Simulation summary

r2SCAN+rVV10 predicts that polar orthorhombic (Pca21) HfO2 with Ti on 6.25% of the cation sites ((001) film, biaxial strain ε = -2%, one quasi-random cation arrangement in a Hf30Ti2O64 cell) has a mean Bader charge on Ti atoms of 2.36 e, a mean Bader charge on Hf atoms of 2.72 e and a mean Bader charge on O atoms of -1.35 e.

r2SCAN+rVV10 predicts that polar orthorhombic (Pca21) ZrO2 with Ti on 12.5% of the cation sites ((001) film, biaxial strain ε = +2%, one quasi-random cation arrangement in a Zr28Ti4O64 cell) (remark: the polar phase is strongly distorted) has a mean Bader charge on Ti atoms of 2.36 e, a mean Bader charge on Zr atoms of 2.69 e and a mean Bader charge on O atoms of -1.32 e.

r2SCAN+rVV10 predicts that P21/c ZrO2 with 6.25% of the cations replaced by Ti (Zr30Ti2O64 SQS supercell, one configuration, matched to the polar phase's (111) plane at +1% biaxial strain, own lowest-energy orientation) has a mean Bader charge on Ti atoms of 2.35 e, a mean Bader charge on Zr atoms of 2.68 e and a mean Bader charge on O atoms of -1.33 e.

r2SCAN+rVV10 predicts that polar orthorhombic (Pca21) Hf0.5Zr0.5O2 with Ti on 6.25% of the cation sites ((111) film, biaxial strain ε = -2%, one quasi-random cation arrangement in a Hf15Zr15Ti2O64 cell) has a mean Bader charge on Ti atoms of 2.36 e, a mean Bader charge on Hf atoms of 2.72 e, a mean Bader charge on Zr atoms of 2.69 e and a mean Bader charge on O atoms of -1.34 e.

r2SCAN+rVV10 predicts that tetragonal (P42/nmc) HfO2 with Ti on 12.5% of the cation sites (clamped to the polar phase's (111) plane at 0% biaxial strain, in its own lowest orientation, one quasi-random Hf28Ti4O64 cell) (remark: the tetragonal cell is distorted, and is tetragonal only on average) has a mean Bader charge on Ti atoms of 2.34 e, a mean Bader charge on Hf atoms of 2.74 e and a mean Bader charge on O atoms of -1.34 e.

r2SCAN predicts that Ti2CN (I41/amd) (ordered phase of the alloy) has an average Bader charge of Ti of 1.83 e, an average Bader charge of C of -1.90 e and an average Bader charge of N of -1.76 e.

r2SCAN predicts that titanium silicon carbide (Ti3SiC2) (P63/mmc) has an average Bader charge of Ti of 1.62 e, an average Bader charge of Si of -1.04 e and an average Bader charge of C of -1.92 e.

r2SCAN+rVV10 predicts that polar orthorhombic (Pca21) ZrO2 with Ti on 3.12% of the cation sites (stress-free, one quasi-random Zr31TiO64 cell) has a mean Bader charge on Ti atoms of 2.35 e, a mean Bader charge on Zr atoms of 2.69 e and a mean Bader charge on O atoms of -1.34 e.

r2SCAN predicts that titanium disilicide (TiSi2) (Cmcm) has an average Bader charge of Ti of 1.23 e and an average Bader charge of Si of -0.61 e.

r2SCAN gives TiAlN2 (I41/amd) an average Bader charge of Ti of 1.82 e, an average Bader charge of Al of 2.46 e and an average Bader charge of N of -2.14 e.

r2SCAN+rVV10 predicts that polar orthorhombic (Pca21) ZrO2 with Ti on 18.8% of the cation sites (unstressed, disorder represented by a single Zr26Ti6O64 quasirandom cell) has a mean Bader charge on Ti atoms of 2.35 e, a mean Bader charge on Zr atoms of 2.69 e and a mean Bader charge on O atoms of -1.31 e.

r2SCAN+rVV10 predicts that Ti:HfO2 in the antipolar Pbca phase, 37.5 cation% Ti (unstressed, disorder represented by a single Hf20Ti12O64 quasirandom cell) has a mean Bader charge on Ti atoms of 2.35 e, a mean Bader charge on Hf atoms of 2.72 e and a mean Bader charge on O atoms of -1.29 e.